Formula; Case; Functional; Calculated direct band gap [eV]
ordered Sb2Se1.5Te1.5; sheet; HSE; 1.211
ordered GeSe0.5Te0.5; sheet, +1.5% biaxial strain in its plane; HSE06@PBE; 1.111